With r²SCAN-D4/SMD//B3LYP-D4, we obtain for the aqueous cleavage of the Si-Cl bond of Si(SiH3)3-Cl (a cluster model of silicon after a halogen's etch) by HO2⁻ (keeping its O-O bond) (3 further explicit waters, etchant at 1 mol/L, associative path) (remark: this method missed its lab check; rough, as its top isn't a saddle) a Gibbs free energy of activation ΔG‡ at 25 °C for the greatest climb from the reactants or any previously reached minimum of 17.8 kJ/mol and a common logarithm of the transition-state theory (TST) rate per bond per second in 1 molar etchant at 25 °C of 9.7.
With r²SCAN, we obtain for substitutional Gd on the B site in c-BN (remark: this charge state isn't settled) a d_min(Gd–N), q = +2 of 1.93 angstrom and a magnitude of the Gd displacement from its lattice site for defect charge +2 of 0.24 angstrom.
With CCSD(T)//ωB97X-D3(BJ), we obtain for the gas-phase ion-pair formation e⁻ + SnMe2(iPr) → SnMe(iPr)⁺ + CH3⁻ + e⁻ (remark: not checked against measurements) a 0 K thermochemical limit for the reaction of 9.06 eV.
With RPBE on r²SCAN geometries, we obtain for yttrium interstitial in amorphous Ru80P20 (relaxed from the largest voids, mean over sites) (remark: not checked against measurements; a learned potential made the glass) an incorporation energy with respect to bulk Y of -0.41 eV.
With HSE, we obtain for substitutional W on the Hf site complexed with an O-site vacancy in m-HfO2 (on the O site with 3 Hf neighbours at a mean 2.08 Å, net spin 2 μB at charge -2 and 1 μB at charge -3) (remark: the spin is unsure) a (2−/3−) triple acceptor level above the valence band of 5.01 eV and a (2−/3−) triple acceptor level below the conduction band of 0.71 eV.
Calculations on an O atom (bonded to 1 In, 1 Ga and 1 Zn; 3.88 Å from the defect) at an O vacancy holding one H (charge +1; as H on metal; the missing O was bonded to 2 Ga and 1 Zn; nearest metals Ga at 1.9 Å, Ga at 1.9 Å, Zn at 2.3 Å, Zn at 3.6 Å and Zn at 3.7 Å) in amorphous InGaZnO_x (In/Ga/Zn molar ratio 1/4/1) with r²SCAN (remark: such values missed their lab check; a learned potential made the glass) yield an oxygen-17 quadrupolar coupling C_Q of 4.08 MHz and a η (EFG) of 0.24.
Calculations on MoO2Br2 on the Si-terminated (110) surface of Mo3Si precovered with 7.4 Br/nm² (1.35 nm² cell) with rev-vdW-DF2 (remark: this method missed its lab check on clean surfaces; it may split as it lands; it binds differently on the clean surface) yield an adsorption energy relative to that on the clean surface (positive = destabilized) of 3.02 eV.
With PBEsol on rescaled r²SCAN geometries, we obtain for a free-standing 0.85 nm thick (110) film of OsAl (Pm-3m) (4 atomic layers, 300 K, current along [1-10]) (remark: not checked against measurements) a G_ball/W (ΔE_F = -0.2 eV) of 11.0 G₀/nm, a G_ball/W (ΔE_F = -0.1 eV) of 11.1 G₀/nm, a G_ball/W (ΔE_F = +0.1 eV) of 10.8 G₀/nm and a G_ball/W (ΔE_F = +0.2 eV) of 9.74 G₀/nm.
With harmonic transition-state theory on RPBE//rev-vdW-DF2, we obtain for the reaction Ru(EtCp)2* → Ru(cyclo[C(CH2CH2)CHCHCHCH])(EtCp)* + H* on Al/Ru-terminated RuAl(110) (remark: the reactant is unbound in this method, so this means little) a log10(k_f/s⁻¹) at 200 °C of 2.9, a log10(k_f/s⁻¹) at 300 °C of 4.6 and a log10(k_f/s⁻¹) at 400 °C of 5.7.
With r²SCAN+rVV10, we obtain for NMe3 adsorbed on bare monoclinic ZrO2(-111) (coverage 0.75 per nm², intact) an E_ads (negative for stable adsorption) of -1.46 eV.
With B2GP-PLYP-D3(BJ)//ωB97X-D3(BJ), we obtain for the gas-phase dissociative ionization e⁻ + SeMe(tBu) → Se(tBu) + CH3⁺ + 2 e⁻ (remark: not checked against measurements) a 0 K thermochemical limit for the reaction of 12.36 eV.
Calculations on a surface Ge atom (bonded to 2 Si and Ge, and to Si of the adsorbate; 0.4 Å below the adsorbate-free surface's top heavy atom) beside reacted Si2H6 (split into SiH3 (on Si) and SiH3 (on Ge)) on clean Si0.5Ge0.5(100)-p(2×2) with buckled dimers (coverage 0.82 per nm²) with PBEsol ΔSCF on r²SCAN+rVV10 geometries (remark: its lab check passed, but had no case like this; one random arrangement of the alloy; a 3p hole stands in for the 3d one; other products may be lower) yield a Ge 3d5/2 binding energy (referenced to the vacuum level of the adsorbate-free surface, calibrated to one measured line) of 34.03 eV and a Ge 3d5/2 binding energy shift relative to the substrate peak of 0.11 eV.
Calculations on a bilayer of PtSSe (Se-Pt-S from the bottom) on PtS2 sliding from AbC AbC to AbC BcA stacking (sites lettered from the bottom, anions in capitals, strained to a common lattice) with r²SCAN+rVV10 (remark: not checked against measurements) yield an interlayer binding energy for AbC AbC stacking of 19.22 meV/Å², a barrier to interlayer sliding from the AbC AbC stacking order of 23.68 meV per unit cell, a sliding energy barrier per unit area, starting from AbC AbC stacking of 2.152 meV/Å², a sliding barrier out of AbC BcA stacking of 14.24 meV per unit cell and a peak interlayer shear stress (AbC AbC start) of 544 MPa.
Calculations on SiH3 on Si-terminated tetragonal WSi2(112) with 16.9 preadsorbed F atoms per nm² (1.24 nm² cell) with rev-vdW-DF2 (remark: this method missed its lab check on clean surfaces; the surface itself rearranges; the layer rearranges into a higher form than its reference, and a lower one may exist; an adsorbed state may be short-lived; the layer has a lower arrangement that the search missed; may include a further rebuilding of the surface) yield an adsorption energy relative to that on the clean surface (positive = destabilized) of 1.20 eV.
With DD-PBE0 on HSE06 geometries, we obtain for substitutional Pd on the Al site in corundum (Al2O3) (charge -1, spin 1, about C3 symmetry, nucleus: Pd with 6 O at 2.07 to 2.18 Å, part of the defect and with the most spin) a ∫(ρ↑ − ρ↓) dV over the atom's Voronoi cell of 1.425 electrons.
Calculations on the transition state of the gas-phase reaction Hf(MeCp)2(CH3)2 + cyclo[NHSiH2NHSiH2] → Hf(NHSiH2NHSiH2(cyclo[C(CH3)CHCHCHCH]))(MeCp)(CH3)2 (singlet path; second reactant: a molecular model of a silazane ring of two Si; surface modeled: silicon nitride) with ωB97X-D3(BJ) yield a length of the breaking Hf–C bond of 2.64 angstrom, a bond order (Mayer) of the Hf–C bond undergoing cleavage of 0.61, a length of the breaking Si–N bond of 2.06 angstrom, a bond order (Mayer) of the Si–N bond undergoing cleavage of 0.57, a r(Hf–N) for the bond being formed of 2.22 angstrom and a Mayer's bond order for the nascent hafnium-nitrogen bond of 0.66.